DFT results

| Formula | System | Functional | Remark | Result |
|---|---|---|---|---|
| a-SiC:H with 42 at.% H (modeled as Si₄₀C₄₄H₆₀) | reaction Si-CH3 + HBr → Si-Br + CH4 of one molecule with one Si-CH3 bond, at one 1.89 Å bond picked as typical, with the attacked Si bonded to 3 C and 1 Si, and the leaving C to 3 H and 1 Si at angles of 107°, 107° and 119° to the bond, with the molecule beside it, before it reacts | r²SCAN+rVV10 | the glass is a bond-switching model | QTAIM charge of the attacked Si center 2.01 e; AIM charge on the departing carbon atom -0.69 e; Bader charge on the Br atom of the molecule -0.21 e; transferred-H Bader charge 0.18 e |
| HfSiO₄ with an amorphous structure | reaction Si-O + H2S → Si-SH + H-O of one molecule with one Si-O bond, at a 1.66 Å Si–O bond taken as representative, attacked Si coordinated to 4 O, leaving O to 1 Si and 2 Hf at angles of 100° and 101° to the bond, IS with the molecule adjacent | r²SCAN+rVV10 | a learned potential made the glass | QTAIM charge of the attacked Si center 3.21 e; AIM charge on the departing oxygen atom -1.45 e; Bader charge on the S atom of the molecule 0.12 e; transferred-H Bader charge -0.02 e |
| PSG with a cation fraction P/(P + Si) of 1/9 (model Si₃₂P₄O₇₄) | reaction Si-O + H2S → Si-SH + H-O of one molecule with one Si-O bond, prior to exposure to the molecule, single site chosen for low TS energy: bond length 1.63 Å, attacked Si bound to 4 O, leaving O bound to 2 Si at 127° to the bond | r²SCAN+rVV10 | the glass is a bond-switching model | QTAIM charge of the attacked Si center 3.27 e; AIM charge on the departing oxygen atom -1.62 e |
| amorphous SiOCN with 11 at.% H (Si₄₀O₄₀N₁₈C₁₀H₁₄ model) | reaction Si-O + CH3OH → Si-OCH3 + H-O of one molecule with one Si-O bond, at one 1.68 Å bond picked for a low product, with the attacked Si bonded to 2 O, 1 N and 1 C, and the leaving O to 2 Si at an angle of 153° to the bond, before the molecule comes | r²SCAN+rVV10 | the glass is a bond-switching model | QTAIM charge of the attacked Si center 3.04 e; AIM charge on the departing oxygen atom -1.63 e |
| Y₂Si₂O₇ with an amorphous structure | reaction Si-O + HF → Si-F + H-O of one molecule with one Si-O bond, at one 1.61 Å bond picked for a low transition state, with the attacked Si bonded to 4 O, and the leaving O to 1 Si and 2 Y at angles of 88° and 141° to the bond, before the molecule comes | r²SCAN+rVV10 | a learned potential made the glass | QTAIM charge of the attacked Si center 3.22 e; AIM charge on the departing oxygen atom -1.56 e |
| amorphous SiO2 of ordinary density, built by bond switching | reaction Si-O + HBr → Si-Br + H-O of one molecule with one Si-O bond, at one 1.63 Å bond picked for a low product, with the attacked Si bonded to 4 O, and the leaving O to 2 Si at an angle of 133° to the bond, at the transition state | r²SCAN+rVV10 | the glass is a bond-switching model | QTAIM charge of the attacked Si center 3.17 e; AIM charge on the departing oxygen atom -1.54 e; Bader charge on the Br atom of the molecule -0.63 e; transferred-H Bader charge 0.62 e |
| amorphous hydrogenated silicon carbonitride (a-SiCN:H) containing 21 at.% hydrogen (Si₄₆N₃₂C₂₆H₂₈ model) | reaction Si-C + HCl → Si-Cl + H-C of one molecule with one Si-C bond, at one 1.96 Å bond picked for a low transition state and as typical, with the attacked Si bonded to 2 N and 2 C, and the leaving C to 1 H and 3 Si at angles of 106°, 114° and 120° to the bond, at the transition state | r²SCAN+rVV10 | the glass is a bond-switching model | QTAIM charge of the attacked Si center 2.84 e; AIM charge on the departing carbon atom -1.73 e; Bader charge on the Cl atom of the molecule -0.64 e; transferred-H Bader charge 0.25 e |
| organosilicate glass (SiCOH) with CH3/Si = 1 (Si₂₂C₂₂O₃₃H₆₆ model) | reaction Si-CH3 + HBr → Si-Br + CH4 of one molecule with one Si-CH3 bond, at one 1.85 Å bond picked for a low product, with the attacked Si bonded to 2 O and 2 C, and the leaving C to 3 H and 1 Si at angles of 111°, 111° and 112° to the bond, at the transition state | r²SCAN+rVV10 | the glass is a bond-switching model | QTAIM charge of the attacked Si center 3.01 e; AIM charge on the departing carbon atom -0.34 e; Bader charge on the Br atom of the molecule -0.72 e; transferred-H Bader charge 0.03 e |